First-principles data

PBE run on ordered In₀.₅Al₀.₅Sb in P3m1, #156, V_{In}× defect, 36-atom cell (remark: doubtful) finished: total spin magnetic moment of the cell = 0.224 μB, max. atomic spin moment m_s = 0.066 μB
PBE run on AlInS₄Zn in R3m, #160 finished: Θ_D (elastic) = 324.9 K
r2SCAN+rVV10 run on N₆Sc₅Y in C2/m, #12 finished: formation energy = -2.20 eV atom⁻¹
LDA run on cubic BAs in F-43m, (110) surface, 11.8 Å film finished: electron affinity χ = 5.26 eV